Simulation summary

Co2CaSiAs [P4/mmm] | r2SCAN | crystal density 5.56 g cm⁻³ | formation energy ΔE_cp relative to the most competing phases 144 meV per atom | cohesive energy 4.38 eV atom⁻¹ | D(E_F) 0.47 per eV per atom
NaMn2O3(OH) [P-1] | r²SCAN+U+rVV10 | crystal density 4.13 g cm⁻³ | formation energy ΔE_cp relative to the most competing phases 17 meV per atom
Rh3CeB2 [P6/mmm] | r2SCAN | crystal density 9.78 g cm⁻³ | formation energy ΔE_cp relative to the most competing phases -17 meV per atom | cohesive energy 6.21 eV atom⁻¹ | D(E_F) 0.50 per eV per atom
TlLaCa2 [P4/mmm] | r2SCAN | crystal density 5.31 g cm⁻³ | formation energy ΔE_cp relative to the most competing phases 82 meV per atom | cohesive energy 2.81 eV atom⁻¹ | D(E_F) 0.43 per eV per atom
Y2O2(CN2) (yttrium oxycyanamide) [P-3m1] | r2SCAN | crystal density 4.26 g cm⁻³ | formation energy ΔE_cp relative to the most competing phases -70 meV per atom | cohesive energy 6.84 eV atom⁻¹
Mg2BaSi2 [I4/mmm] | r2SCAN | crystal density 3.38 g cm⁻³ | formation energy ΔE_cp relative to the most competing phases -10 meV per atom | cohesive energy 3.36 eV atom⁻¹ | D(E_F) 0.15 per eV per atom
FeNiNaO3 [P21/m] | r2SCAN | crystal density 5.12 g cm⁻³ | formation energy ΔE_cp relative to the most competing phases 35 meV per atom | cohesive energy 4.70 eV atom⁻¹
RhSbS [P213] | r2SCAN | crystal density 7.63 g cm⁻³ | formation energy ΔE_cp relative to the most competing phases -130 meV per atom | cohesive energy 4.32 eV atom⁻¹; vs experiment: density = 7.79 g/cm³ (pyrite type, 298 K, ordered, X-ray density)